DFT results

When O4 Ru1 Sb1 (P21/c, monoclinic) is calculated with r2SCAN meta-GGA, the maximum integrated spin magnetization within an atomic sphere is 0.57 μ_B and the relative energy of the lowest-lying non-altermagnetic spin structure (lowest altermagnet taken as zero) is -1.4 meV per magnetic atom.
When Mg2 O8 Pa1 Pu1 (Cmmm, orthorhombic) is calculated with r2SCAN meta-GGA, the maximum integrated spin magnetization within an atomic sphere is 1.09 μ_B.
We ran r2SCAN meta-GGA on Na3 Pb2 S6 U1 (C2/m, monoclinic) and found that its maximum integrated spin magnetization within an atomic sphere is 1.21 μ_B.
We ran r2SCAN+U on Fe1 Ge2 O6 Zn1 (P21/c, monoclinic) and found that its maximum integrated spin magnetization within an atomic sphere is 3.45 μ_B and its relative energy of the lowest-lying non-altermagnetic spin structure (lowest altermagnet taken as zero) is -5.9 meV per magnetic atom.
We ran r2SCAN meta-GGA on Mn8 Sc3 W1 (P1, triclinic) and found that its maximum integrated spin magnetization within an atomic sphere is 3.44 μ_B.
We ran r2SCAN+U on K5 Np3 O12 (P-62m, hexagonal) and found that its maximum integrated spin magnetization within an atomic sphere is 0.67 μ_B.
We ran r2SCAN meta-GGA on Gd1 Li1 S2 (R-3m, rhombohedral) and found that its maximum integrated spin magnetization within an atomic sphere is 6.96 μ_B.
We ran r2SCAN+U on O5 P1 V1 Zn1 (C2/c, monoclinic) and found that its maximum integrated spin magnetization within an atomic sphere is 1.51 μ_B and its relative energy of the lowest-lying non-altermagnetic spin structure (lowest altermagnet taken as zero) is -18 meV per magnetic atom.
When Ca1 Cr1 P2 Rh1 (I-4m2, tetragonal) is calculated with r2SCAN meta-GGA, the maximum integrated spin magnetization within an atomic sphere is 2.57 μ_B.
We ran r2SCAN+rVV10 on Te3 V1 (Cmcm, orthorhombic) and found that its maximum integrated spin magnetization within an atomic sphere is 1.06 μ_B.
When Mn2TiV3(PO4)6 (P1) is calculated with r2SCAN+U, the maximum integrated spin magnetization within an atomic sphere is 4.35 μ_B.
When Co4PtAl5 (P4/mmm) is calculated with r2SCAN meta-GGA, the maximum integrated spin magnetization within an atomic sphere is 0.87 μ_B.
We ran r2SCAN meta-GGA on As1 O6 Sr3 (Cmc21, orthorhombic) and found that its maximum integrated spin magnetization within an atomic sphere is 0.46 μ_B and its relative energy of the lowest-lying non-altermagnetic spin structure (lowest altermagnet taken as zero) is -4.0 meV per magnetic atom.
When CsAlVO(PO4)2·H2O (P21/c, monoclinic) is calculated with r2SCAN+U, the maximum integrated spin magnetization within an atomic sphere is 0.72 μ_B and the relative energy of the lowest-lying non-altermagnetic spin structure (lowest altermagnet taken as zero) is -0.3 meV per magnetic atom.
When Fe2IrPt (Cmmm) is calculated with r2SCAN meta-GGA, the maximum integrated spin magnetization within an atomic sphere is 3.30 μ_B and the relative energy of the lowest-lying non-altermagnetic spin structure (lowest altermagnet taken as zero) is -264 meV per magnetic atom. In the lab, FePt0.5Ir0.5 (alloy) shows an ordered moment of 3 μB (powder, for Fe, neutron diffraction).
When Ag2 Ba1 F6 (C2/c, monoclinic) is calculated with r2SCAN meta-GGA, the maximum integrated spin magnetization within an atomic sphere is 0.53 μ_B and the relative energy of the lowest-lying non-altermagnetic spin structure (lowest altermagnet taken as zero) is -11 meV per magnetic atom.
When Ni3PaO6 (R3) is calculated with r2SCAN+U, the maximum integrated spin magnetization within an atomic sphere is 1.69 μ_B.
We ran r2SCAN meta-GGA on Cr4P3 (C2/m) and found that its maximum integrated spin magnetization within an atomic sphere is 2.65 μ_B.
We ran r2SCAN+U+rVV10 on Cl4 K1 Mn1 (C2/c, monoclinic) and found that its maximum integrated spin magnetization within an atomic sphere is 3.75 μ_B.
When Cl2 Co2 O4 Sr3 (I4/mmm, tetragonal) is calculated with r2SCAN+U, the maximum integrated spin magnetization within an atomic sphere is 2.47 μ_B.
We ran r2SCAN meta-GGA on Mn5Si (P4/mmm) and found that its maximum integrated spin magnetization within an atomic sphere is 3.71 μ_B.
When Fr2TcBr6 (Fm-3m) is calculated with r2SCAN+rVV10, the maximum integrated spin magnetization within an atomic sphere is 2.21 μ_B.
When Cl2 Cu5 O12 Se4 (P21/c, monoclinic) is calculated with r2SCAN+U, the maximum integrated spin magnetization within an atomic sphere is 0.73 μ_B, the average spin splitting in the highest 1 eV of occupied states is 0.017 eV, the avg. spin splitting (CBM to CBM + 1 eV) is 0.004 eV and the relative energy of the lowest-lying non-altermagnetic spin structure (lowest altermagnet taken as zero) is 2.2 meV per magnetic atom.
We ran r2SCAN meta-GGA on Ru4 V1 Zr5 (P4/mmm, tetragonal) and found that its maximum integrated spin magnetization within an atomic sphere is 2.42 μ_B.